DFT results

With DFT-PBEsol, we obtain for AlAg₂Ti (Fm3̄m) a lowest optical phonon at the zone centre (negative if imaginary) of 114.3 cm⁻¹. With SevenNet-l3i5 (machine-learned potential), we obtain for SnMnCu₂S₄ (Aem2) a lowest optical phonon at the zone centre (negative if imaginary) of 38.57 cm⁻¹. Calculations on AlCdAsTe (R3m) with DFT (LDA) yield a lowest optical phonon at the zone centre (negative if imaginary) of 39.78 cm⁻¹. Calculations on Mn5SeTe4 (I-4m2) with MACE-MPA-0 (machine-learned potential) (remark: not the ground state) yield a lowest optical phonon at the zone centre (negative if imaginary) of 33.77 cm⁻¹.